Relaxed structures from a DFT study of V on Al's site at the threading mixed (a+c) dislocation in AlN (P63mc)

They can include metastable forms and reference structures, such as a clean host or a free molecule. Learned potentials proposed many of the starting structures, and made any amorphous part.

The defect in the dipole's cell (Al335N336V, charge -1, net moment 3 μB), relaxed in r2SCAN:
672
Lattice="18.421 -18.8895 1.8583 18.7425 18.8895 -2.6399 0 0 9.9566" pbc="T T T"
N 16.705 11.742 -1.474
N 22.89 11.658 -1.549
Al 27.495 7.235 -1.4
N 19.827 11.698 -1.429
N 15.297 14.501 -1.373
Al 25.939 9.854 -1.27
N 18.46 14.418 -1.255
N 21.549 14.377 -1.286
Al 24.439 7.209 -1.076
Al 13.499 9.947 -1.143
Al 26.078 4.579 -1.032
Al 15.112 7.206 -0.993
Al 22.875 9.873 -1
Al 24.458 12.521 -1.023
N 17.3 17.149 -0.977
N 20.383 17.096 -0.982
Al 18.261 7.216 -0.88
Al 21.37 7.203 -0.906
Al 16.654 9.923 -0.94
Al 19.786 9.896 -0.892
Al 15.137 12.659 -0.937
Al 27.896 2.034 -0.759
Al 16.838 4.516 -0.79
Al 19.962 4.519 -0.761
Al 23.042 4.52 -0.832
Al 18.296 12.602 -0.799
Al 21.402 12.57 -0.826
Al 34.489 0.991 -0.662
Al 31.39 1.294 -0.665
Al 24.851 1.852 -0.659
Al 18.687 1.819 -0.568
Al 21.775 1.82 -0.59
Al 16.945 15.334 -0.611
Al 20.058 15.284 -0.583
Al 29.58 -0.482 -0.505
Al 23.598 -0.878 -0.366
Al 26.671 -0.8 -0.37
N 31.961 4.763 -0.408
Al 18.893 18.011 -0.285
Al 25.464 -3.561 -0.09
Al 9.44 0.45 -0.067
Al 33.401 3.73 -0.138
N 30.383 -4.29 -0.011
N 7.098 4.415 -0.012
Al 28.653 -3.45 0.131
Al 6.549 0.776 0.054
Al 3.491 0.866 0.057
Al 27.195 -6.241 0.201
Al 13.182 -3.683 0.236
N 28.95 4.683 0.33
N 8.838 7.102 0.311
Al 5.43 3.537 0.387
N 10.377 4.271 0.487
N 27.438 7.265 0.477
N 10.409 9.919 0.47
Al 30.358 -6.123 0.557
N 8.713 -4.669 0.63
Al 8.62 3.432 0.606
V 30.568 3.596 0.575
N 25.894 9.888 0.614
Al 11.768 -6.376 0.705
Al 7.196 6.209 0.705
N 11.967 7.118 0.662
N 7.168 -7.275 0.789
N 26.05 4.56 0.845
N 24.414 7.213 0.81
N 13.522 9.947 0.774
N 32.636 -1.596 0.902
Al 29.029 6.396 0.886
N 15.127 7.194 0.92
N 22.849 9.89 0.892
N 24.408 12.563 0.865
Al 10.257 -9.023 0.971
Al 10.27 -3.886 0.995
N 13.68 4.412 0.972
N 18.269 7.209 1.024
N 21.365 7.201 0.99
Al 27.472 9.012 1.04
N 16.664 9.924 0.967
N 19.778 9.905 1.008
N 15.156 12.669 0.973
Al 32.231 -3.407 1.096
N 27.939 1.956 1.121
N 16.857 4.496 1.118
N 19.976 4.506 1.14
N 23.045 4.507 1.06
Al 10.364 6.126 1.051
N 18.284 12.619 1.104
N 21.37 12.596 1.07
Al 8.742 -6.419 1.2
N 5.815 -4.576 1.163
N 34.523 1.025 1.243
N 24.872 1.822 1.239
Al 11.939 8.976 1.206
N 31.475 1.328 1.253
N 12.504 1.612 1.336
N 15.61 1.763 1.323
N 18.706 1.801 1.334
N 21.794 1.801 1.311
Al 25.99 6.346 1.31
N 20.012 15.318 1.318
N 16.907 15.354 1.294
N 29.554 -0.523 1.362
Al 27.648 3.759 1.39
Al 13.558 6.26 1.426
Al 24.41 8.985 1.372
Al 13.517 11.788 1.367
N 7.792 -1.97 1.499
N 20.532 -0.909 1.545
N 23.613 -0.902 1.534
N 26.672 -0.839 1.522
Al 12.164 3.439 1.548
Al 15.076 9.025 1.466
Al 22.907 11.652 1.539
N 4.72 -1.837 1.602
N 11.325 -1.327 1.638
N 14.359 -0.994 1.641
N 17.446 -0.918 1.578
Al 34.256 -0.798 1.591
Al 16.716 6.316 1.604
Al 19.842 6.312 1.641
Al 22.933 6.305 1.55
Al 18.221 9.014 1.586
Al 21.332 8.99 1.556
Al 16.69 11.728 1.595
Al 19.825 11.688 1.649
N 18.851 18.049 1.613
N 22.327 -14.387 1.708
N 19.215 -14.338 1.715
Al 7.377 -3.752 1.726
N 22.352 -3.619 1.748
Al 15.325 3.583 1.726
Al 24.624 3.632 1.652
N 33.374 3.772 1.747
Al 15.259 14.457 1.689
N 19.251 -3.614 1.764
N 25.486 -3.593 1.818
Al 31.313 -0.507 1.757
N 9.414 0.482 1.795
Al 18.455 3.614 1.785
Al 21.555 3.611 1.763
Al 18.435 14.393 1.818
Al 21.535 14.356 1.797
Al 18.836 -17.98 1.934
N 16.178 -14.269 1.856
N 20.934 -11.685 1.869
N 24.082 -11.735 1.934
N 22.552 -9.018 1.94
N 20.944 -6.317 1.884
N 24.071 -6.32 1.929
N 16.18 -3.632 1.869
N 6.558 0.816 1.944
Al 26.49 1.002 1.887
N 17.836 -11.642 1.959
N 19.433 -8.99 1.957
N 17.848 -6.305 1.963
Al 4.384 -3.646 1.977
N 28.675 -3.473 2.03
Al 14.131 0.834 2.017
N 3.512 0.895 1.956
Al 17.203 0.898 2
Al 20.29 0.906 1.987
Al 23.383 0.918 1.952
Al 29.618 1.465 1.954
Al 33.058 1.988 2.009
N 16.346 -8.971 2.122
N 25.698 -9.025 2.067
N 27.222 -6.259 2.112
N 13.156 -3.755 2.103
Al 17.276 17.12 2.095
Al 20.354 17.072 2.093
Al 20.731 -15.297 2.206
N 14.768 -11.585 2.219
N 14.782 -6.336 2.182
Al 19.027 -1.803 2.219
Al 22.113 -1.8 2.198
Al 25.207 -1.759 2.214
Al 28.305 -1.617 2.21
Al 11.173 0.522 2.183
Al 17.665 -15.258 2.278
Al 15.954 -1.824 2.289
Al 9.49 -1.498 2.337
Al 6.339 -1.02 2.278
Al 3.233 -0.926 2.329
N 5.453 3.572 2.295
Al 19.368 -12.581 2.44
Al 22.473 -12.616 2.423
N 13.266 -8.961 2.437
Al 20.823 -4.507 2.387
Al 23.945 -4.495 2.415
Al 12.905 -1.967 2.399
Al 20.983 -9.903 2.512
Al 19.408 -7.2 2.527
Al 22.512 -7.21 2.503
N 30.408 -6.134 2.48
Al 17.747 -4.506 2.459
N 8.634 3.435 2.496
N 30.304 3.589 2.501
Al 16.303 -12.536 2.611
N 11.719 -11.577 2.648
Al 17.897 -9.88 2.609
Al 24.107 -9.928 2.562
Al 25.654 -7.191 2.613
N 11.715 -6.335 2.584
Al 27.125 -4.406 2.566
N 7.225 6.226 2.615
Al 16.347 -7.202 2.69
Al 14.723 -4.55 2.655
Al 8.19 1.591 2.652
Al 5.107 1.742 2.654
Al 2.025 1.801 2.651
Al 31.853 4.56 2.698
Al 27.249 -9.943 2.76
N 10.144 -3.655 2.765
N 28.949 6.355 2.772
Al 14.837 -9.852 2.864
N 10.202 -8.985 2.851
Al 28.803 -7.115 2.874
N 27.421 8.985 2.924
Al 13.28 -12.493 3.006
Al 13.297 -7.205 3.005
N 32.169 -3.442 2.973
N 10.42 6.126 2.973
N 8.686 -6.357 3.079
Al 11.705 -4.55 3.101
Al 30.425 -4.291 3.074
Al 7.098 4.375 3.05
N 11.974 8.962 3.123
N 25.923 6.314 3.198
Al 11.787 -9.851 3.253
N 27.495 3.659 3.266
N 13.585 6.244 3.337
N 24.368 8.97 3.262
N 13.544 11.793 3.284
Al 10.262 -7.245 3.447
N 12.144 3.45 3.441
N 22.886 6.282 3.446
Al 8.808 7.091 3.371
N 15.094 9.021 3.377
N 22.889 11.658 3.429
N 34.224 -0.767 3.485
N 24.541 3.589 3.544
Al 29.067 4.601 3.45
N 16.711 6.302 3.51
N 19.815 6.295 3.542
N 18.218 9.013 3.489
N 21.311 8.984 3.453
Al 10.382 9.916 3.531
N 16.704 11.744 3.505
N 19.827 11.699 3.549
N 7.279 -3.664 3.593
N 31.29 -0.546 3.631
N 15.302 3.562 3.632
Al 10.422 4.298 3.573
Al 27.487 7.233 3.568
N 15.295 14.506 3.606
Al 8.832 -4.624 3.747
N 18.418 3.588 3.689
N 21.5 3.579 3.662
Al 11.949 7.129 3.723
Al 25.937 9.854 3.708
N 18.46 14.42 3.723
N 21.549 14.377 3.693
N 18.86 -17.95 3.836
N 26.421 0.941 3.791
N 29.519 1.293 3.833
Al 13.499 9.948 3.835
Al 7.217 -7.257 3.887
N 4.319 -3.6 3.869
N 14.104 0.8 3.913
N 17.166 0.864 3.9
N 20.243 0.872 3.888
N 23.326 0.876 3.854
N 33.027 2.04 3.894
Al 26.06 4.579 3.942
Al 24.435 7.209 3.902
Al 32.634 -1.651 3.974
Al 13.657 4.454 4.033
Al 15.112 7.207 3.985
Al 16.654 9.924 4.038
Al 22.874 9.873 3.978
Al 24.457 12.521 3.956
Al 15.136 12.661 4.042
N 20.382 17.097 3.995
N 17.299 17.153 4
N 20.748 -15.269 4.11
N 18.984 -1.836 4.118
N 22.071 -1.835 4.1
N 25.167 -1.805 4.117
N 28.251 -1.7 4.109
N 11.155 0.553 4.059
Al 23.035 4.52 4.146
Al 18.26 7.216 4.098
Al 21.368 7.203 4.072
Al 19.785 9.897 4.087
N 17.666 -15.226 4.175
N 15.912 -1.863 4.186
N 9.43 -1.384 4.24
N 6.282 -0.966 4.181
N 3.182 -0.881 4.23
Al 27.883 2.022 4.217
Al 16.837 4.516 4.188
Al 19.96 4.519 4.218
Al 18.295 12.603 4.179
Al 21.401 12.571 4.152
N 19.371 -12.56 4.338
N 22.486 -12.593 4.326
Al 5.828 -4.598 4.261
N 20.793 -4.529 4.288
N 23.926 -4.52 4.323
N 12.884 -2.022 4.279
Al 34.484 0.985 4.323
Al 31.397 1.242 4.291
Al 24.849 1.849 4.316
N 20.98 -9.893 4.412
N 19.384 -7.207 4.424
N 22.503 -7.218 4.407
N 17.704 -4.534 4.353
Al 12.505 1.676 4.406
Al 15.594 1.793 4.397
Al 18.686 1.819 4.41
Al 21.773 1.819 4.388
Al 16.945 15.337 4.368
Al 20.059 15.285 4.395
N 16.293 -12.512 4.5
N 17.879 -9.871 4.502
N 24.119 -9.923 4.47
N 25.662 -7.207 4.526
N 14.661 -4.585 4.54
N 27.118 -4.448 4.483
Al 29.578 -0.508 4.466
N 8.14 1.654 4.543
Al 17.37 -17.038 4.557
N 16.304 -7.215 4.579
Al 7.738 -2.044 4.598
Al 20.513 -0.891 4.622
Al 23.596 -0.879 4.613
Al 26.666 -0.804 4.609
N 1.983 1.843 4.551
N 5.068 1.789 4.553
N 31.829 4.664 4.606
N 27.276 -9.955 4.677
Al 4.688 -1.869 4.679
Al 11.293 -1.212 4.734
Al 14.344 -0.954 4.717
Al 17.43 -0.895 4.655
Al 18.894 18.011 4.694
Al 19.237 -14.372 4.798
Al 22.341 -14.417 4.782
N 14.796 -9.864 4.752
N 28.833 -7.137 4.793
Al 19.238 -3.598 4.842
Al 22.334 -3.6 4.822
Al 33.384 3.717 4.821
Al 16.189 -14.312 4.948
N 13.226 -12.514 4.891
Al 20.942 -11.7 4.947
N 13.24 -7.233 4.889
Al 25.463 -3.563 4.888
Al 9.44 0.45 4.911
Al 17.858 -11.663 5.042
Al 24.074 -11.747 5.003
Al 19.439 -8.992 5.038
Al 22.545 -9.017 5.014
Al 17.851 -6.298 5.047
Al 20.936 -6.305 4.961
Al 24.053 -6.304 5.001
N 11.621 -4.631 4.97
N 30.38 -4.287 4.966
Al 16.179 -3.609 4.954
Al 6.548 0.776 5.033
Al 3.489 0.867 5.036
N 7.096 4.415 4.966
N 11.736 -9.874 5.135
Al 25.677 -9.024 5.134
Al 28.648 -3.453 5.108
Al 16.364 -8.985 5.21
Al 27.194 -6.242 5.179
Al 13.181 -3.684 5.215
Al 14.801 -11.647 5.31
N 10.203 -7.276 5.327
Al 14.801 -6.324 5.277
N 28.969 4.638 5.312
N 8.838 7.102 5.289
Al 5.428 3.537 5.365
N 27.433 7.253 5.446
N 10.409 9.919 5.448
Al 13.308 -8.99 5.531
Al 30.357 -6.121 5.535
N 10.376 4.271 5.465
N 8.713 -4.668 5.608
Al 8.619 3.433 5.584
N 11.967 7.118 5.641
N 25.895 9.883 5.592
Al 11.776 -11.631 5.747
Al 11.768 -6.376 5.683
Al 30.542 3.857 5.7
Al 7.196 6.208 5.684
N 7.168 -7.275 5.768
N 26.048 4.561 5.822
N 24.413 7.212 5.789
N 13.522 9.947 5.752
N 24.409 12.561 5.843
N 32.64 -1.585 5.882
Al 29.015 6.397 5.856
N 15.127 7.194 5.898
N 16.663 9.925 5.946
N 22.849 9.889 5.87
Al 10.255 -9.023 5.95
Al 10.27 -3.885 5.975
N 13.68 4.412 5.95
N 23.043 4.508 6.038
Al 10.364 6.126 6.029
N 18.269 7.209 6.002
N 21.365 7.201 5.968
Al 27.471 9.004 6.017
N 19.778 9.905 5.986
N 21.37 12.596 6.048
N 15.155 12.672 5.951
N 5.814 -4.575 6.142
Al 32.231 -3.401 6.079
N 27.928 1.948 6.098
N 16.856 4.496 6.096
N 19.975 4.506 6.118
N 18.284 12.619 6.082
Al 8.742 -6.419 6.178
N 34.499 1.031 6.227
N 31.417 1.387 6.19
N 24.871 1.822 6.216
Al 11.939 8.976 6.184
N 29.562 -0.555 6.333
N 12.504 1.611 6.314
N 15.61 1.763 6.301
N 18.706 1.801 6.312
N 21.793 1.801 6.289
Al 25.986 6.346 6.294
Al 13.517 11.788 6.345
N 20.012 15.317 6.296
N 16.908 15.355 6.272
Al 27.623 3.742 6.376
Al 13.557 6.26 6.404
Al 15.076 9.025 6.444
Al 24.409 8.984 6.351
N 17.327 -16.997 6.456
N 7.791 -1.97 6.477
N 20.531 -0.909 6.523
N 23.613 -0.902 6.513
N 26.676 -0.841 6.504
Al 12.164 3.439 6.527
Al 22.931 6.306 6.53
Al 21.332 8.99 6.535
Al 22.907 11.652 6.518
N 4.72 -1.837 6.58
N 11.325 -1.329 6.617
N 14.358 -0.995 6.62
N 17.446 -0.919 6.556
Al 34.259 -0.796 6.577
Al 24.62 3.633 6.631
Al 16.716 6.316 6.583
Al 19.841 6.312 6.62
Al 18.221 9.014 6.564
Al 16.69 11.729 6.574
Al 19.825 11.688 6.628
N 18.854 18.048 6.592
N 22.323 -14.387 6.686
N 19.205 -14.338 6.694
Al 7.377 -3.752 6.704
N 19.251 -3.615 6.742
N 22.352 -3.62 6.726
Al 31.321 -0.503 6.733
Al 15.325 3.583 6.704
Al 21.554 3.611 6.742
N 33.383 3.795 6.696
Al 15.258 14.461 6.668
N 16.148 -14.268 6.833
N 20.932 -11.686 6.847
N 16.179 -3.634 6.848
N 25.485 -3.594 6.796
N 9.414 0.482 6.773
Al 18.455 3.614 6.763
Al 18.435 14.393 6.797
Al 21.535 14.355 6.775
Al 18.832 -17.978 6.913
N 24.081 -11.735 6.913
N 17.833 -11.644 6.935
N 19.431 -8.991 6.935
N 22.552 -9.019 6.919
N 17.846 -6.308 6.942
N 20.944 -6.317 6.862
N 24.071 -6.321 6.907
N 6.558 0.816 6.923
N 3.51 0.895 6.934
Al 23.381 0.918 6.931
Al 26.479 0.997 6.874
Al 29.563 1.359 6.881
N 25.698 -9.026 7.045
Al 4.384 -3.646 6.955
N 28.672 -3.478 7.008
Al 14.131 0.834 6.995
Al 17.203 0.897 6.978
Al 20.29 0.906 6.965
Al 33.032 2.017 6.987
N 16.342 -8.979 7.1
N 27.222 -6.261 7.09
N 13.156 -3.757 7.082
Al 17.279 17.119 7.077
Al 20.356 17.07 7.072
Al 20.725 -15.296 7.184
N 14.762 -11.608 7.194
N 14.78 -6.34 7.161
Al 19.027 -1.803 7.197
Al 22.113 -1.8 7.177
Al 25.207 -1.761 7.193
Al 28.304 -1.63 7.199
Al 11.173 0.521 7.161
Al 17.651 -15.256 7.253
Al 15.954 -1.825 7.268
Al 9.489 -1.496 7.315
Al 6.338 -1.02 7.256
Al 3.233 -0.926 7.308
N 5.453 3.572 7.273
Al 19.367 -12.581 7.418
Al 22.471 -12.617 7.401
N 13.264 -8.97 7.415
Al 17.746 -4.507 7.437
Al 20.823 -4.507 7.366
Al 23.945 -4.496 7.394
Al 12.904 -1.968 7.377
Al 20.983 -9.903 7.49
Al 24.107 -9.929 7.54
Al 19.408 -7.201 7.505
Al 22.511 -7.211 7.481
N 30.408 -6.134 7.458
Al 27.123 -4.41 7.546
N 8.634 3.435 7.474
N 30.416 3.721 7.483
Al 16.308 -12.538 7.595
N 11.712 -11.591 7.621
Al 17.897 -9.882 7.588
Al 25.653 -7.192 7.592
N 11.715 -6.34 7.562
Al 14.722 -4.553 7.633
Al 8.19 1.591 7.63
Al 5.106 1.742 7.632
Al 2.023 1.802 7.629
N 7.225 6.226 7.593
Al 27.249 -9.944 7.738
Al 16.346 -7.206 7.667
N 10.145 -3.658 7.745
Al 31.972 4.641 7.742
N 28.956 6.373 7.733
Al 14.835 -9.862 7.84
N 10.203 -8.992 7.831
Al 28.803 -7.115 7.853
N 27.422 8.984 7.901
Al 13.281 -12.496 7.96
Al 13.297 -7.211 7.983
N 32.166 -3.435 7.953
Al 7.098 4.375 8.028
N 10.42 6.126 7.951
N 8.687 -6.361 8.057
Al 11.705 -4.554 8.079
Al 30.426 -4.293 8.054
N 11.974 8.962 8.101
Al 11.787 -9.86 8.233
N 27.522 3.67 8.233
N 25.931 6.316 8.18
N 24.369 8.969 8.24
N 13.585 6.244 8.315
Al 8.808 7.09 8.349
N 13.544 11.791 8.263
Al 10.262 -7.25 8.425
N 12.144 3.45 8.419
Al 29.09 4.635 8.44
N 22.889 6.282 8.424
N 15.094 9.02 8.355
N 21.312 8.984 8.431
N 34.23 -0.766 8.467
N 24.553 3.593 8.522
N 16.711 6.301 8.488
N 19.816 6.295 8.52
N 18.219 9.012 8.467
Al 10.382 9.916 8.51
N 7.279 -3.666 8.57
N 31.304 -0.508 8.602
N 15.303 3.562 8.611
N 21.504 3.58 8.641
Al 10.422 4.298 8.551
Al 8.832 -4.627 8.725
N 18.42 3.589 8.667
Al 11.949 7.129 8.701
N 18.853 -17.95 8.814
N 4.319 -3.602 8.847
N 23.328 0.879 8.832
N 26.423 0.95 8.774
N 29.503 1.288 8.753
Al 7.218 -7.26 8.865
N 14.105 0.8 8.891
N 17.167 0.865 8.878
N 20.244 0.872 8.866
N 33.042 2.052 8.863
Al 32.632 -1.633 8.958
N 11.155 0.553 9.037
Al 13.658 4.454 9.011
N 20.748 -15.269 9.086
N 17.668 -15.225 9.148
N 18.985 -1.835 9.096
N 22.073 -1.834 9.078
N 25.171 -1.803 9.094
N 28.262 -1.696 9.093
Al 5.829 -4.599 9.239
N 15.913 -1.862 9.164
N 9.43 -1.384 9.218
N 6.282 -0.967 9.159
N 3.183 -0.881 9.208
N 19.373 -12.559 9.316
N 22.487 -12.593 9.304
N 17.706 -4.532 9.331
N 20.794 -4.528 9.266
N 23.928 -4.519 9.301
N 12.884 -2.021 9.257
N 20.981 -9.893 9.39
N 24.119 -9.923 9.448
N 19.386 -7.206 9.402
N 22.504 -7.217 9.386
Al 12.505 1.676 9.385
Al 15.595 1.793 9.375
Al 17.363 -17.035 9.536
N 16.3 -12.506 9.481
N 17.882 -9.868 9.48
N 25.662 -7.206 9.505
N 14.662 -4.584 9.517
N 27.12 -4.446 9.462
N 8.141 1.654 9.521
N 1.986 1.843 9.528
N 5.069 1.788 9.531
N 16.307 -7.211 9.556
Al 7.739 -2.045 9.576
Al 17.431 -0.895 9.633
Al 20.514 -0.89 9.6
N 27.276 -9.955 9.655
N 14.804 -9.85 9.725
Al 4.689 -1.87 9.657
Al 11.293 -1.212 9.712
Al 14.345 -0.953 9.695
Al 19.239 -14.372 9.776
Al 22.342 -14.417 9.76
N 13.246 -12.472 9.827
N 28.834 -7.137 9.771
Al 19.239 -3.597 9.82
Al 22.335 -3.599 9.8
Al 16.203 -14.309 9.928
Al 20.944 -11.699 9.926
N 13.242 -7.23 9.866
Al 20.937 -6.304 9.94
N 11.622 -4.631 9.948
Al 16.18 -3.608 9.932
Al 17.864 -11.66 10.024
Al 24.074 -11.747 9.981
Al 19.441 -8.99 10.017
Al 22.546 -9.016 9.993
Al 17.853 -6.295 10.025
Al 24.054 -6.304 9.98
N 11.74 -9.87 10.113
Al 25.678 -9.024 10.113
Al 16.37 -8.977 10.189
Al 14.813 -11.626 10.291
N 10.204 -7.276 10.304
Al 14.803 -6.322 10.255
Al 13.312 -8.986 10.51
Al 11.791 -11.627 10.727
N 17.336 -16.997 11.431
